First-principles data

1. BaAgAl3 (I4mm, tetragonal): r2SCAN (remark: metallic, and in good metals electrons carry most of the heat) electronic thermal conductivity by Wiedemann Franz at 300 K 30 W/(m K), bulk over shear modulus 1.66, longitudinal sound speed 4.71 km/s, transverse sound speed 2.72 km/s, mean sound speed 3.02 km/s, Debye temperature 314 K, minimum lattice thermal conductivity 0.69 W/(m K)
2. NaTl2Rh3F12 (R-3m, rhombohedral): r2SCAN volume 15.5 Å³ per atom
3. NbPd5Ag2 (I4/mmm, tetragonal): r2SCAN formation energy -0.28 eV per atom
4. KAuH2F8 (C2/m, monoclinic): r2SCAN nearest neighbours (H–F) 0.95 Å, nearest neighbours (Au–F) 1.91 Å, nearest neighbours (K–F) 2.74 Å
5. C12H8FeMoN2O4 (P21/m, monoclinic): r2SCAN+rVV10 shifted to the HSE06 gap refractive index at 589 nm (nearly perpendicular to the bc plane) 1.45, refractive index at 589 nm (along b) 2.03, refractive index at 589 nm (at 8° from c) 2.27
6. ZrAuZn (P-6m2, hexagonal): r2SCAN unscreened plasma energy of free electrons 5.23 eV, least unscreened plasma energy over polarisations 3.69 eV, lowest plasmon 13.08 eV, plasmonic quality −ε1/ε2 at 633 nm 0.18, sunlight absorbed by an opaque piece 39 %, daylight through a 10 nm film 23 %
7. praseodymium cuprate (Pr2CuO4) (Cmce, orthorhombic): r2SCAN mean spins with what they induce (Cu) 0.65 μB
8. BaGa2Sn (Pnma, orthorhombic): r2SCAN resistivity times mean free path along worst axis 76.6 ×10⁻¹⁶ Ω m²
9. Cu3Au2 (Immm, orthorhombic): r2SCAN electrons per atom (filled shells, Cu 3d) 9.8, band centre from the Fermi level (filled shells, Cu 3d) -2.75 eV, electrons per atom (filled shells, Au 5d) 9.8, band centre from the Fermi level (filled shells, Au 5d) -4.66 eV
10. RhIrPt (P3m1, trigonal): r2SCAN nearest neighbours (Rh–Ir) 2.65 Å, nearest neighbours (Pt–Pt) 2.73 Å
11. Sr2LaF7 (R3m, rhombohedral): r2SCAN shifted to the HSE06 gap refractive index at long wavelengths 1.51, electronic permittivity 2.28, refractive index at 589 nm 1.52, birefringence at long wavelengths 0.015, birefringence at 589 nm 0.016, Abbe number 100
12. Cs3CoCl7 (P21/c): r2SCAN+U+rVV10 field gradient Vzz (Co) 12.5 ×10²¹ V/m², field gradient's asymmetry (Co) 0.14, quadrupole coupling size (Co) 127 MHz, highest NQR line (Co) 27.1 MHz